First-principles data

r2SCAN predicts that ZrGa [Cmcm] has an ε′(633 nm) of 1.7 and an optical dielectric constant (imaginary part, 633 nm) of 15.
r2SCAN predicts that BaGa2RhZn [P4/mmm, tetragonal] has an ε′(633 nm) of 11 and an optical dielectric constant (imaginary part, 633 nm) of 18.